Simulation summary

With GGA-PBEsol, we obtain for CdSSe2Zn2 in Cm a mean electron mass of 0.10 m_e.

With MS1, we obtain for Ag2SnCdCl6 in R3 (remark: doubtful) a mean electron mass of 0.68 m_e.

Calculations on cadmium magnesium zinc sulfide (Cd2Mg3ZnS6) in P1 with HSE yield a mean electron mass of 0.23 m_e.

Calculations on barium gold tin selenide (BaAu2SnSe4) in I222 with rSCAN (remark: doubtful) yield a mean electron mass of 0.38 m_e.

With PBEsol+U, we obtain for Br2Cl4Cs2Mn in I4/mmm (remark: doubtful: the gap is so narrow that the bands may be inverted) a mean electron mass of 0.68 m_e.

With r²SCAN+D3(BJ), we obtain for BiBrCa4Te2 in I4/mmm (remark: doubtful) a mean electron mass of 0.37 m_e.

Calculations on BaAu2SnS4 in I222 with rSCAN yield a mean electron mass of 0.40 m_e.

Calculations on ordered NaLaS0.5Se1.5 in P3m1 with vdW-DF-cx yield a mean electron mass of 0.61 m_e.

With PBEsol+D3(BJ), we obtain for beryllium copper gallium selenide (BeCuGaSe3) in Cm a mean electron mass of 0.12 m_e.

Calculations on magnesium indium tin nitride (MgIn2SnN4) in I-42m with r²SCAN+D3(BJ)-ATM yield a mean electron mass of 0.09 m_e.

With rSCAN, we obtain for ordered Cd0.75Zn0.25Te in Pmm2 a mean electron mass of 0.09 m_e.

Calculations on ordered Mg0.5Cd0.5PtO3 in R3 with GGA-PBEsol yield a mean electron mass of 1.50 m_e.